Simulation summary

Zr3Ge2SiN8 [Imm2], neutral N vacancy (next to 1 Ge and 3 Zr), 28-atom cell by LDA (remark: doubtful: the moment doesn't fit the electron count, so bands are partly filled on this k-mesh) => total spin moment per cell 0.582 μB, maximum atom-resolved spin moment 0.135 μB
ordered SnS0.5Se1.5 [No. 8], 2D slab, 1L by GW (G₀W₀@PBE) => calculated band gap 2.09 eV
KAt [No. 225], neutral H interstitial, supercell size: 32 atoms by HSE06 => calculated maximum bandgap in the neighbourhood of the Fermi energy 2.772 eV, calculated occupied-unoccupied gap 2.772 eV, total spin moment per cell 1 μB
zinc bismuth manganese oxide ZnBi2MnO6 [No. 146], neutral H interstitial, supercell size: 30 atoms by GAM => total spin moment per cell 10 μB, maximum atom-resolved spin moment 3.708 μB